Calculated properties

We ran RPBE on fcc Ir asymmetric Σ75 grain boundary (3 -4 0)/(2 -11 10) (52.2°) with interstitial O (site ranked 94 of 132 from the most stable by a learned potential, 0.9 solute atoms per nm²) (remark: not checked against measurements; the solute changed the boundary's structure) and found that its segregation energy from its most stable site in bulk Ir (negative if bound) is -0.74 eV.